DFT results

compound  case  method  remark  mean polar displacement Δ_Zr along a [angstrom]  average b-axis polar displacement of zirconium atoms [angstrom]  average polar displacement of Zr along c [angstrom]
perovskite SrZrO3 with 1 La and 1 K co-substituted on the Sr site in 8 formula units  most stable configuration found, stress-free, Pm symmetry, pseudocubic setting (a ≤ b ≤ c)  DFT (PBEsol)  not checked against measurements; includes local shifts around the defects  0.000  0.011  0.021
perovskite BaZrO3 with 1 Bi for Ba and 1 Na for Ba in 8 formula units  lowest arrangement found, stress-free, space group Pm, pseudocubic axes a ≤ b ≤ c  DFT-LDA  not checked against measurements; includes local shifts around the defects  0.000  0.042  0.052
perovskite (SrZrO3)_8 cell with 1 H inserted interstitially and Y occupying 1 of the Zr positions  zero-stress geometry in P1, lowest-energy atomic arrangement found, axes chosen so that a_pc ≤ b_pc ≤ c_pc  DFT-LDA  not checked against measurements; includes local shifts around the defects  0.015  0.009  0.005